Computed values

Formula & System & Method & Remark & Change in the vacuum level from the unmodified surface, with potentials aligned deep in the slab [eV] \\
\hline
β-Si$_{3}$N$_{4}$(10$\bar{1}$0) after exchange of 1.5 N/nm² for F at a F:N ratio of 3:1, starting from the bare surface & simulation cell with a 1.32 nm² cross-section parallel to the surface & rev-vdW-DF2//r2SCAN+rVV10 & a rebuilt layer, which a real surface needn't reach & 0.38 \\
H-passivated Si(110) (one H per top Si atom) in which 2.4 H/nm² have been swapped for Br & simulation cell with a 1.25 nm² cross-section parallel to the surface & RPBE//r2SCAN+rVV10 & r2SCAN+rVV10 missed its lab check on level shifts & 0.43 \\
initially clean monoclinic ZrO$_{2}$($\bar{1}$11) with 10.5 HCl per nm² adsorbed & simulation cell with a 1.33 nm² cross-section parallel to the surface & rev-vdW-DF2//r2SCAN+rVV10 & a rebuilt layer, which a real surface needn't reach & 0.50 \\
initially unmodified, bare monoclinic HfO$_{2}$($\bar{1}$11) in which 0.8 O per square nanometre have each given way to 2 Cl & simulation cell with a 1.31 nm² cross-section parallel to the surface & r2SCAN+rVV10 & - & 0.33 \\
fluorinated α-Al$_{2}$O$_{3}$(0001) surface bearing 15.3 bridging F/nm², after 0.7 O/nm² were each substituted by 2 F & simulation cell with a 1.37 nm² cross-section parallel to the surface & HSE06//r2SCAN+rVV10 & a rebuilt layer, which a real surface needn't reach & -0.01 \\
AlN(10-10), with one NH2 on each top Al and one H on each top N, after replacing 1.1 NH2 per nm² by F & 0.93 nm² cell & rev-vdW-DF2//r2SCAN+rVV10 & - & 0.26 \\
α-quartz SiO$_{2}$(0001) with 9.7 OH per nm² before adsorption, all in geminal Si(OH)2 pairs, after taking up 4.2 HCl per nm² & simulation cell with a 1.44 nm² cross-section parallel to the surface & rev-vdW-DF2//r2SCAN+rVV10 & - & 0.75 \\
Br-covered Ge(100) at 12.5 Br atoms/nm², starting from the clean p(2×2) buckled-dimer surface & simulation cell with a 1.28 nm² cross-section parallel to the surface & rev-vdW-DF2//r2SCAN+rVV10 & a rebuilt layer, which a real surface needn't reach; r2SCAN+rVV10 missed its lab check on level shifts & 1.29 \\
initially bare MgO(100), after replacing 2.8 O per nm² by 2 Br each & 1.41 nm² cell & HSE06//r2SCAN+rVV10 & a rebuilt layer, which a real surface needn't reach & 2.42 \\
initially bare wurtzite ZnO(10$\bar{1}$0) after substitution of 1.5 O/nm² by S & simulation cell with a 1.34 nm² cross-section parallel to the surface & r2SCAN+rVV10 & - & 0.24 \\
4H-SiC(0001), with one H on each top Si atom, after adsorbing 2.0 HCl per nm² & 0.98 nm² cell & RPBE//r2SCAN+rVV10 & a rebuilt layer, which a real surface needn't reach; on the hexagonally stacked one of this polytype's two terraces; r2SCAN+rVV10 missed its lab check on level shifts & 0.19 \\
hydroxylated rutile SnO2(110), with 4.7 terminal OH and 4.7 bridging OH per nm², after adsorbing 1.6 HCl per nm² & simulation cell with a 1.29 nm² cross-section parallel to the surface & rev-vdW-DF2//r2SCAN+rVV10 & sensitive to the slab's thickness & 0.12 \\
initially bare α-MoO3(010), after adsorbing 0.8 HF per nm² & 1.29 nm² cell & RPBE//r2SCAN+rVV10 & the slab may be too thin & -0.02 \\
hydroxylated (111) surface of bixbyite In$_{2}$O$_{3}$ with 3.4 bridging OH groups per nm², following adsorption of 3.4 HCl per nm² & simulation cell with a 1.78 nm² cross-section parallel to the surface & rev-vdW-DF2//r2SCAN+rVV10 & a rebuilt layer, which a real surface needn't reach & 1.45 \\
initially bare anatase TiO2(101), after replacing 7.8 O per nm² by S & simulation cell with a 1.16 nm² cross-section parallel to the surface & rev-vdW-DF2//r2SCAN+rVV10 & - & 0.71 \\
Si$_{0.5}$Ge$_{0.5}$(100)-(2×1) surface with one H on each dimer atom, after Cl has replaced 1.6 H per nm² & simulation cell with a 1.23 nm² cross-section parallel to the surface & HSE06//r2SCAN+rVV10 & one random arrangement of the alloy; r2SCAN+rVV10 missed its lab check on level shifts & 0.39 \\
hydroxylated β-Ga2O3(010), with 5.8 terminal OH and 5.8 bridging OH per nm², after replacing 0.7 OH per nm² by F & 1.37 nm² cell & HSE06//r2SCAN+rVV10 & - & 0.26 \\
restructured, hydroxylated h-La$_{2}$O$_{3}$(0001) surface bearing OH, after OH-to-Br exchange at 0.8 sites per nm² & simulation cell with a 1.20 nm² cross-section parallel to the surface & HSE06//r2SCAN+rVV10 & - & 0.39 \\
clean (10$\bar{1}$0) surface of GaN following HF adsorption to a coverage of 9.1 molecules/nm² & simulation cell with a 0.99 nm² cross-section parallel to the surface & r2SCAN+rVV10 & a rebuilt layer, which a real surface needn't reach & 0.40 \\